Computed values

HSE06@PBE gives AlB5N6 (P3m1) (+1% uniaxial strain along [1-100]) a calculated smallest direct gap of 6.176 eV.

SCAN gives Cd2STe (P3m1) (biaxial ε_∥ = +0.75%, (0001) plane) a calculated smallest direct gap of 0.399 eV.

PBE0@PBE predicts that BaSnO2 (P4mm) has a calculated smallest direct gap of 2.480 eV.

PET-OMat-S+D3(BJ) (machine-learned potential) gives HfZrSe4 (P-3m1) a volume of 24.3 Å³/atom.

Experiment gives unstrained RbH (6-coordinated) a bulk modulus of 10 GPa. DFT (PBEsol) predicts that rubidium hydride (Fm-3m) (in the KH lattice) has a bulk modulus of 23 GPa.

PBE+U gives Ge2V3O8 (P2_1/c) a lattice constant a of 5.937 Å, a lattice constant b of 5.038 Å, a lattice constant c of 10.55 Å and a β of the conventional cell of 93.20 °.

PET-MAD-S 1.6 (machine-learned potential) gives Ag2FBr (P4/nmm) a volume of 20.0 Å³/atom.

DFT (PBE) predicts that sodium niobium oxide (R3m) (remark: without LO-TO splitting) has a highest zone-center phonon of 617 cm-1.

DFT (PBEsol) gives ZrTi2N3 (P2/m) (ε_[010] = +1.2%, uniaxial) a lattice constant a of 5.302 Å, a lattice constant b of 3.107 Å, a lattice constant c of 7.487 Å, a density of 6.165 g/cm³, a mean distance to the nearest neighbour of 2.141 Å and a shortest distance from Ti to its first shell of neighbours of 2.100 Å.

DFT (PBEsol) gives Li2BaI4 (P-42m) a lowest optical phonon at the zone centre (negative if imaginary) of 23.09 cm⁻¹.

DFT (PBEsol) gives TiSi3O8 (R-3m) (12% unlike-species pairs, R3m ordering) a formation energy of -2.88 eV/atom.

TPSS predicts that NiCuAl2 (P4/mmm) has a density of states within about 0.2 eV of the Fermi level of 0.234 states/eV per atom.

DFT (PBEsol) predicts that CuPt-ordered In2AsSb has a formation energy of -0.11 eV/atom.

DFT (PBEsol) predicts that NbSiC2 (P3m1) has a formation energy of 0.13 eV/atom.

DFT (PBEsol) gives BaSrHfTiO6 (F-43m) a formation energy of -3.38 eV/atom.

PET-OMat-S (machine-learned potential) gives CaCdZnS3 (P3m1) (biaxial ε_∥ = +2%, (0001) plane) an energy relative to the unstrained cell of 4.955 meV/atom and a mean in-plane stress, positive in tension of 1.507 GPa.

vdW-DF gives IrCu5 (C2/m) a calculated band gap of 0.00 eV.

PET-MAD-S 1.6 (machine-learned potential) gives Sn5C4Ge (Imm2) a formation energy of 0.70 eV/atom.

Experimentally, Si0.5Ge0.5 (alloy, amorphous) has an optical gap of 1.45 eV (film, hydrogenated a-Si,Ge:H, about 50 at.% Ge, glow discharge, Tauc plot). PBE0 predicts that SiGe (Ama2) (+0.8% uniaxial strain along [100]) has a calculated band gap of 1.64 eV.

PET-OMat-S (machine-learned potential) predicts that Zn2SSe (P3m1) (ε_[11-20] = -1.5%, uniaxial) has an energy relative to the unstrained cell of 1.244 meV/atom and a uniaxial stress, positive in tension of -1.243 GPa.

DFT (PBEsol) gives Zn6S4SeTe (P3m1) an elastic constant C33 of 131.3 GPa, an elastic constant C44 of 25.48 GPa, a Poisson's ratio (Hill average) of 0.306, a longitudinal speed of sound in a polycrystal of 4.809 km/s, a transverse speed of sound in a polycrystal of 2.543 km/s and an elastic Debye temperature of 306.4 K.

DFT (PBEsol) gives Cs2ZrI6 (Fm-3m) (-1.6% biaxial strain in the (001) plane) a mean electronic relative permittivity of 4.928 and a long-wavelength refractive index (mean over directions) of 2.220.

PET-MAD-S 1.6 (machine-learned potential) gives MgCd2S3 (P6_3mc) a volume of 24.5 Å³/atom.

MACE-MPA-0 (machine-learned potential) gives MnFe2Pt (P-6m2) (remark: without LO-TO splitting) a highest zone-center phonon of 199 cm-1.

PET-OMat-S (machine-learned potential) gives CuAu-ordered GaAlAs2 (remark: without LO-TO splitting) a highest zone-center phonon of 359 cm-1.

DFT (r2SCAN) gives double perovskite Cs2AgInBr6 (Fm-3m) a Poisson's ratio (Hill average) of 0.317.

revTPSS gives PtTl4 (Im-3m) (remark: doubtful) a density of states within about 0.2 eV of the Fermi level of 0.646 states/eV per atom.

DFT (r2SCAN) predicts that TiHfSi4 (F222) (remark: doubtful: it includes the strain energy of another functional's geometry) has a formation energy of -0.47 eV/atom.

DFT (PBEsol) gives Co2Cu (P-3m1) (+2% (0001) biaxial strain, out-of-plane dimension fixed) a mean distance to the nearest neighbour of 2.434 Å, a shortest distance from Cu to its first shell of neighbours of 2.515 Å and a longest distance from Cu to its first shell of neighbours of 2.552 Å.

DFT (PBE) gives TaNbRu2 (P4/mmm) a lattice constant a of 3.065 Å, a lattice constant c of 6.855 Å, a density of 12.28 g/cm³, a mean distance to the nearest neighbour of 2.725 Å, a shortest distance from Nb to its first shell of neighbours of 2.844 Å and a longest distance from Nb to its first shell of neighbours of 3.065 Å.

DFT (PBEsol) gives Pt2IrIn (P4/mmm) a density of states within about 0.2 eV of the Fermi level of 0.720 states/eV per atom, a mean Fermi velocity of 4.739 10⁵ m/s, a shear modulus (Hill average) of 95.83 GPa, a Young's modulus (Hill average) of 254.5 GPa, an elastic constant C11 of 328.3 GPa and an elastic constant C12 of 218.4 GPa.

DFT (PBE) predicts that LiCr2InF8 (I422) (-2.4% biaxial strain in the (001) plane) has a largest spin moment on one atom of 3.661 μB, an energy relative to the unstrained cell of 6.964 meV/atom and a mean in-plane stress, positive in tension of -3.399 GPa.